Computed values

Pb2Si in Imm2, #44, under an applied pressure of 4 GPa by PBEsol -> calculated band gap 0.0 eV